formula  space group  system  functional  remark  result
Sr2Cd2SiGe  P4mm, #99  -  LDA  doubtful  Drude ħω_p (rms average over x, y and z) 1.986 eV; bare in-plane plasma frequency ω_p,ab 2.360 eV; (ρλ)_avg over directions 64.97 10⁻¹⁶ Ω m²; basal-plane resistivity scaling figure of merit (ρ_0λ) 48.47 10⁻¹⁶ Ω m²; out-of-plane (c-axis) ρλ product 203.8 10⁻¹⁶ Ω m²
Sr2ZrSnO6  Pm, #6  -  r²SCAN+rVV10  -  effective mass of electrons 0.50 mₑ
BaSrCa2S8  P2  -  PBEsol  -  calculated band-gap energy 1.57 eV
Ga4AsBi3  R3m, #160  -  optPBE-vdW  -  average volume per atom 31.4 Å^3/atom
HfPtPd2  P4/mmm, #123  -  MACE-MPA-0 (machine-learned potential)  -  average volume per atom 16.2 Å^3/atom
Sn3SSe2  C2/m, #12  -  PET-OMat-S (machine-learned potential)  -  lowest optical phonon frequency at Γ (imaginary shown as negative) -51.16 cm⁻¹
MgRu2ZnGa2  P-3m1  -  r²SCAN+SOC  -  average volume per atom 14.3 Å^3/atom
NiMoO3  R-3  +1% biaxial strain in the (0001) plane  r²SCAN+rVV10  -  calculated band-gap energy 0.00 eV
Y2CuAgSn  Amm2, #38  -  PBEsol  -  calculated band-gap energy 0.00 eV
HfZrCoNi  Amm2  -  SCAN+rVV10  -  DOS within ~0.2 eV of E_F 0.789 states/eV per atom; average band velocity magnitude at E_F 2.935 10⁵ m/s
D019 MoIr3  -  (0001) plane strained biaxially by +0.75%  HSE06  -  lowest optical phonon frequency at Γ (imaginary shown as negative) 101.0 cm⁻¹
Y4NiCu3  P4/mmm, #123  -  PET-OMat-S (machine-learned potential)  -  average volume per atom 20.5 Å^3/atom
MoSn3S7Se  P3m1, #156  -  rVV10  -  average volume per atom 22.7 Å^3/atom
TiZrSn2Bi2  P4mm  -  LDA (VWN)  -  DOS within ~0.2 eV of E_F 0.541 states/eV per atom
SrCd3S4  P4/mmm, #123  -  r2SCAN  -  average volume per atom 22.2 Å^3/atom
Hf4FeNi  P4/mmm, #123  at the lattice parameters of Ti4FeNi  HSE06  -  calculated band-gap energy 0.00 eV